First-principles data

We ran r²SCAN with hybrid band edges on amorphous Hf0.9Nd0.1O1.95 on a 4H-SiC substrate (remark: a learned potential made the glass; 4f levels left out) and found that its VBO (barrier for holes) is 2.142 eV.

We ran r²SCAN+rVV10 with HSE06 band edges on C2/m As2Te3(001) on R-3m La2GeI2(0001) and found that its valence band offset of As2Te3 with respect to La2GeI2 is 0.27 eV and its conduction band offset of As2Te3 with respect to La2GeI2 is 0.30 eV.

We ran r²SCAN+rVV10 with HSE06 band edges on SrH2(100) (Pnma) on As2Te3(001) (C2/m) and found that its valence band offset of SrH2 with respect to As2Te3 is -1.76 eV and its conduction band offset of SrH2 with respect to As2Te3 is 1.78 eV.

We ran HSE06 + SOC on an AlSb0.875As0.125/In0.125Al0.875As0.3125Sb0.6875 heterostructure on InAs(001) and found that its conduction band offset of In0.125Al0.875As0.3125Sb0.6875 with respect to AlSb0.875As0.125 is -0.063 eV, its valence band offset of AlSb0.875As0.125 with respect to In0.125Al0.875As0.3125Sb0.6875 is 0.014 eV, its calculated energy gap of AlSb0.875As0.125 is 1.497 eV and its calculated energy gap of In0.125Al0.875As0.3125Sb0.6875 is 1.448 eV.

We ran r²SCAN+rVV10 on Pnma GeSe(001) on F-43m BN(110) and found that its work of interfacial separation is 0.44 J m⁻², its minimum interfacial distance is 2.23 Å and its interface dipole is -0.65 eV.

When Zn3Mo2O9(001) (P21/m) on NaTmS2(0001) (R-3m) is calculated with r²SCAN+rVV10 with HSE06 band edges (remark: 4f levels left out), the valence band offset of Zn3Mo2O9 with respect to NaTmS2 is -1.51 eV and the conduction band offset of Zn3Mo2O9 with respect to NaTmS2 is -0.28 eV.

When Pnma La2TiO5(100) on P4/nmm SnO(001) is calculated with r²SCAN+rVV10, the work of interfacial separation is 0.59 J m⁻², the minimum interfacial distance is 2.75 Å and the interface dipole is -0.93 eV.

When F interstitial at the Si(001)/SiO2 interface, dimer-containing model (impurity sheet density 1.69×10¹⁴ cm⁻²) is calculated with r²SCAN (remark: a lone dopant may differ; an idealized interface; this method failed its lab check), the E_seg (from bulk Si) is -1.96 eV and the dopant-induced potential step at the SiO2/Si interface (positive when SiO2 bands rise relative to Si) is -0.12 eV.

When Sn(100) on ZrO2(101) (tetragonal zirconia structure) is calculated with r²SCAN+rVV10 with HSE06 band edges, the Φ_Bn is 1.41 eV.

When RuAl(110) on MoSi2(001) (molybdenum disilicide structure) is calculated with r²SCAN+rVV10 (remark: this method failed its lab check), the work of separation (WoS) is 4.14 J m⁻², the adhesion work (no more than twice the surface energy of the metal) is 4.14 J m⁻² and the Young contact angle θ_Y is 58 degrees.

We ran r²SCAN+rVV10 on BaTiO3(11-20) (R3m) on top of Cs2O(0001) (R-3m) and found that its work of interfacial separation is 0.33 J m⁻², its minimum interfacial distance is 2.98 Å and its interface dipole is 1.63 eV.

We ran r²SCAN+rVV10 with HSE06 band edges on Zr2N2S(0001) (P63/mmc) on WS2(0001) (P63/mmc) and found that its valence band offset of Zr2N2S with respect to WS2 is -0.23 eV and its conduction band offset of Zr2N2S with respect to WS2 is -0.30 eV.